Simulation summary

Compound, Space group, Case, Theory, Remark, Electron effective mass [m_0], observed
C6HF5O, Cc, -2% uniaxial strain along [100], rVV10, -, 0.64, -
CaBiS2Br, C2/m, -, PBEsol, -, 0.36, -
PbZn7O8, P3m1, -, PBEsol, -, 0.64, -
C5H8NO3PS, P21/c, under 1.5 GPa pressure, LDA, doubtful, 7.00, -
X2-yttrium oxyorthosilicate, C2/c, "(010) biaxial strain, ε = +1%", PBEsol, -, 0.54, -
Te2O2SeS, Pm, "(001) biaxial strain, ε = +1%", LDA, -, 0.27, -
lead monosulfide (PbS), Cmcm, under 4 GPa pressure, rev-vdW-DF2, -, 0.15, "PbS (Fm-3m): electron mass 0.16 m_e (300 K, n-type, 1-17e17 cm-3, apparent Faraday mass assuming spherical energy surfaces, Faraday rotation)"
C7H3F2As, P21/m, -, HSE06+D3(BJ), -, 2.62, -
KAg3CdC6N6, P312, "(0001) biaxial strain, ε = +1%", PBEsol, -, 0.52, -
In3Al3P4As2, P3m1, "(0001) biaxial strain, ε = +2%", PBEsol+D3, -, 0.08, -
C4H5F3O3, P-1, under 6 GPa pressure, rVV10, doubtful, 4.18, -
Mg2Al2Se3Te2, P-3m1, -, rev-vdW-DF2, -, 0.31, -
Cs2InBiI6, R3, +0.75% shear deformation between [1-100] and [0001], PBEsol, doubtful: the result may have an error that comes from the set-up or the analysis, 0.12, -
Cd2HgZnTe4, Cm, +1.5% shear deformation between [001] and [010], r²SCAN, -, 0.06, -
C2H4N2S2, P21/c, -, r2SCAN+D3(BJ), -, 1.29, -
α-rhombohedral elemental boron, -, [11-20] axis strained uniaxially by -1.6%, HSE06, doubtful, 0.60, "unstrained B (β-rhombohedral, R-3m): electron mass 4.5 m_e"